Computed values

At the r²SCAN+D3(BJ)-ATM level, W₂MoSi₃Ge₃ (space group C2, #5) shows a V/N of 14.0 Å³/atom.

At the GGA-PBE level, the MnFeGe₂ (0 0 1) surface (space group P2₁, #4) (14.1 Å thick) shows a net spin moment of 0.99 Bohr magnetons per atom.

At the PBE+D3(BJ) level, Hf₃SSe₄Te (space group P3m1, #156) shows an a-axis length of 3.714 Å and a c-axis length of 18.45 Å.

At the GGA-PBEsol level, the L11 NiCu (101̄0) surface (4.3 Å thick) (remark: doubtful) shows a net spin moment of 0.21 Bohr magnetons per atom.

According to GGA-PBEsol, a neutral Nb-on-Ta antisite in TaNbRu6 (space group P4/mmm) (32-atom cell, from the pure elements) has a formation enthalpy of 0.19 eV.

According to GGA-PBEsol, Y₂HfSiO₇ (space group Cm, #8) has a calculated band-gap energy of 4.73 eV.

According to DFT-LDA, Zn₂SeS (space group P4̄m2, #115) has a calculated band-gap energy of 1.43 eV.

At the RPBE level, the MoFeCuMg (1 1 0) surface (space group P4mm, #99) (5.6 Å thick) shows a calculated band-gap energy of 0.00 eV.

According to r²SCAN, the GaAl₄P₅ (1 0 0) surface (space group I4̄, #82) (8.7 Å thick) has a valence band maximum below the vacuum level of 5.79 eV.

According to GGA-PBE, a neutral As-on-Tl antisite in Sr2TlAsI2 (space group P-6m2) (under +0.75% of biaxial strain in the (0001) plane (on the ordered crystal's own axes), 24-atom cell, from the pure elements) has a formation enthalpy of 2.47 eV.

At the DFT-LDA level, the PdNi (101̄0) surface (space group R3̄m, #166) (6.1 Å thick) shows a net spin moment of 0.55 Bohr magnetons per atom.

According to GGA-PBEsol, Mo(Nb) in KNbF₆ (space group P4₂/mcm, #132) (1/4 substitution) (remark: doubtful: it includes the strain energy of another functional's geometry) has an energy of substitution of 4.18 eV.